Th4AsP3 in No. 229 by r2SCAN meta-GGA => polycrystalline shear wave velocity 1.979 km/s, θD from the mean sound velocity 232.6 K
CdZnSeTe in No. 160, neutral Te vacancy, 28-atom cell, from the pure elements by SevenNet-l3i5+D3(BJ) (machine-learned potential) => E_form 2.84 eV
full-Heusler MnNi2Sb, (110) surface plane, 6.2 Å film by DFT-LDA => magnetic moment per atom 0.97 Bohr magnetons per atom
Sn3SiGe2C6 in Cm by DFT (PBE) => minimum interatomic distance 1.879 Å
TiAlO3 in No. 148, Sn on the Ti site, 1 in 8 by r2SCAN meta-GGA => electronic density of states near the Fermi level (within about 0.4 eV) 0.133 states/eV per atom, spin polarization near EF 98.60 %, net spin magnetisation per cell 8 μB, highest spin magnetic moment among all atomic sites 0.795 μB
ZrRuN2 in R-3m, (11-20) surface, 5.0 Å film by PET-OMat-S+D3(BJ) (machine-learned potential) => surface energy per unit area 3.26 J m⁻²
LuScSi2O7 in No. 5, Al on the Si site, 1 in 8 by DFT (PBE) => theoretical maximum bandgap in the neighbourhood of the Fermi energy 4.586 eV, theoretical gap between the highest occupied and lowest unoccupied levels 0.034 eV
Ni3In2Bi2 in No. 12, (001) surface plane, 5.1 Å film by r2SCAN meta-GGA => vacuum work function 4.18 eV